Task: estimate the r2SCAN meta-GGA result for Ta6O in C2/c.
Answer: E_form -0.59 eV atom⁻¹

Task: estimate the r2SCAN meta-GGA result for Ni3Si2 in Cmcm.
Answer: E_form -0.43 eV atom⁻¹
Measurements on Ni3Si2 (Cmc21) find a formation enthalpy of -232.3 kJ/mol (298 K).

Q: What does r2SCAN meta-GGA give for HfMoN in P4/nmm?
A: The E_form is -1.28 eV atom⁻¹.

Q: What does HSE06 hybrid DFT give for Mg2BeP2 in P3m1?
A: The E_form is -0.58 eV atom⁻¹.

Q: What does HSE06 hybrid DFT give for Mg5SeS4 in R3m?
A: The E_form is -1.53 eV atom⁻¹.

Q: What does r2SCAN meta-GGA give for Sc3MgZr4Tc16 in P3m1?
A: The E_form is -0.30 eV atom⁻¹.

Q: What does DFT (PBEsol) give for Ho4Sb3 in I4/mmm?
A: The E_form is -1.01 eV atom⁻¹.

Q: What does BEEF-vdW give for Ga2BiSb2 in Cmc21?
A: The E_form is -0.10 eV atom⁻¹.

Task: estimate the HSE06 hybrid DFT result for K7GeO4(PO4) in P21.
Answer: E_form -1.91 eV atom⁻¹

Q: What does HSE06 hybrid DFT give for AsP7 in Pm?
A: The E_form is 0.02 eV atom⁻¹.

Task: estimate the r2SCAN+rVV10 result for Rb3BaBi4O12 in P4/mmm.
Answer: E_form -1.52 eV atom⁻¹

Q: What does optB86b-vdW give for SrPb2 in P-3m1?
A: The E_form is -0.39 eV atom⁻¹.

Task: estimate the r2SCAN meta-GGA result for SrAu4Zn in P-6m2.
Answer: E_form -0.47 eV atom⁻¹

Q: What does r2SCAN meta-GGA give for Sc2O3 in Amm2?
A: The E_form is -3.74 eV atom⁻¹.
Experiment gives Sc2O3 (cubic, Ia-3) a formation enthalpy of -1909 kJ/mol, or -3.957 eV/atom.

Task: estimate the r2SCAN meta-GGA result for Fe4CoNi in P-3m1.
Answer: E_form -0.10 eV atom⁻¹

Q: What does r2SCAN meta-GGA give for Mn5SiB2 in I4/mcm?
A: The E_form is -0.35 eV atom⁻¹.

Task: estimate the r2SCAN meta-GGA result for SnTaO3N in Cm.
Answer: E_form -1.97 eV atom⁻¹

Task: estimate the r2SCAN+rVV10 result for LiNbO2 in P63/mmc.
Answer: E_form -2.67 eV atom⁻¹

Task: estimate the r2SCAN meta-GGA result for Fe4Co3Sn in R-3m.
Answer: E_form 0.02 eV atom⁻¹

Q: What does r2SCAN+rVV10 give for Al9O12(NO2)F2 in P1?
A: The E_form is -3.07 eV atom⁻¹.

Task: estimate the r2SCAN+rVV10 result for Be2(NH3)B2N2F4 in P3.
Answer: E_form -2.02 eV atom⁻¹

Q: What does r2SCAN+rVV10 give for Cs4GeTe4 in P-43n?
A: The E_form is -1.02 eV atom⁻¹.

Q: What does r2SCAN+rVV10 give for Zr2Co2SnTe in I-42d?
A: The E_form is -0.67 eV atom⁻¹.

Q: What does r2SCAN meta-GGA give for 2H-AgNiO2 in P63/mmc?
A: The E_form is -0.81 eV atom⁻¹.

Q: What does r2SCAN meta-GGA give for LiPaO3 in Cmcm?
A: The E_form is -3.43 eV atom⁻¹.

Q: What does r2SCAN+rVV10 give for BeVF4 in Cmcm?
A: The E_form is -3.27 eV atom⁻¹.

Task: estimate the r2SCAN meta-GGA result for NdBO3 in Pnma.
Answer: E_form -3.29 eV atom⁻¹

Q: What does r2SCAN meta-GGA give for Ta2W2Mo2C3N3 in Imm2?
A: The E_form is -0.63 eV atom⁻¹.

Q: What does r2SCAN meta-GGA give for Cs5KTi2O7 in P21?
A: The E_form is -2.40 eV atom⁻¹.

Task: estimate the r2SCAN+U+rVV10 result for Ca5MnCl12 in C2/m.
Answer: E_form -2.52 eV atom⁻¹

Task: estimate the DFT (PBEsol) result for Ti3Ta3N7 in P1.
Answer: E_form -1.55 eV atom⁻¹

Task: estimate the DFT (PBEsol) result for K2Li2Ba4Ag4Po3Te9 in Pmm2.
Answer: E_form -0.93 eV atom⁻¹